Ag₅Si (P6̄2m, no. 189) by vdW-DF3-opt2 (remark: doubtful: it includes the strain energy of another functional's geometry) => ΔE_f 0.11 eV/atom
ordered Ga₀.₄Al₀.₆As₀.₆Sb₀.₄ (Imm2, no. 44) by HSE06 => ΔE_f -0.41 eV/atom
InNi2Ga (P4/mmm) by WC => ΔE_f -0.28 eV/atom
Ru₂LaAs₂ (I4/mmm, no. 139) by r²SCAN+SOC => ΔE_f -0.87 eV/atom
ordered Cs₀.₅Rb₀.₅Cd₀.₅Zn₀.₅F₃ (F4̄3m, no. 216) by PBEsol => ΔE_f -2.49 eV/atom
CaYSn2 (Amm2) by HSE06 (remark: doubtful: it includes the strain energy of another functional's geometry) => ΔE_f -0.73 eV/atom
GeSc₂Te₄ (R3m, no. 160) by r²SCAN+rVV10 => ΔE_f -0.99 eV/atom
W₃V₂TaC₃ (P3m1, no. 156) by HSE06 (remark: doubtful: it includes the strain energy of another functional's geometry) => ΔE_f -0.37 eV/atom
Sr3As2 (P-3m1) by r²SCAN (remark: doubtful: it relaxed to a cell whose proportions differ from the given one's by over 8%) => ΔE_f -1.33 eV/atom; vs measured: Sr3As2 (phase not stated): formation enthalpy -147.3 kcal/mol (298 K)
VSTe (P6̄m2, no. 187) by LDA (remark: doubtful: it includes the strain energy of another functional's geometry) => ΔE_f -0.58 eV/atom
Sn3TeSe5 (R3) by rVV10 => ΔE_f -0.26 eV/atom
Ga₃Rh₃WV₂Ti₃ (Imm2, no. 44) by MACE-MPA-0 (machine-learned potential) => ΔE_f -0.42 eV/atom
Ga₂Cu₃Ag (P3m1, no. 156) by PET-OMat-S (machine-learned potential) => ΔE_f 0.03 eV/atom
Sr2IrGe (Amm2) by WC (remark: doubtful: it includes the strain energy of another functional's geometry) => ΔE_f -0.47 eV/atom
AlFe₆Ge (P4/mmm, no. 123) by r²SCAN => ΔE_f -0.13 eV/atom
Ti₂W₃NbC₃ (P3m1, no. 156) by LDA (remark: doubtful: it includes the strain energy of another functional's geometry) => ΔE_f -0.42 eV/atom